compound & space group & system & functional & remark & result \\
\hline
VN & P6̄m2 & Au at an interstitial site & optB86b-vdW on r2SCAN geometries & not checked against measurements; it pushes an atom of V off its site & E_sol(Au) vs. bulk Au 15.43 eV \\
interstitially incorporated Ir in amorphous Sc₂O₃ & - & q = -1 e, Fermi level in mid-gap, arithmetic mean over the global-minimum sites of the cells & DFT-r2SCAN & not checked against measurements; a learned potential made the glass & solution energy with bulk iridium as the reference state 3.90 eV; solution energy relative to an isolated Ir atom -3.20 eV \\
interstitially incorporated Sn in amorphous ZrO₂ & - & q = +2 e, Fermi level in mid-gap, arithmetic mean over the global-minimum sites of the cells & DFT-r2SCAN & not checked against measurements; a learned potential made the glass & solution energy with bulk tin as the reference state 0.00 eV; solution energy relative to an isolated Sn atom -3.12 eV \\
OsAl & Pm3̄m & P bound to the Al vacancy, P neighboring 8 Os and 6 Al, vacancy creation included, reference states: P2(g) for added P, elemental aluminum for removed Al & PBEsol on rescaled r2SCAN geometries & not checked against measurements & heat of solution without zero-point correction -1.13 eV; heat of solution with the ZPE correction calculated in r2SCAN -1.11 eV \\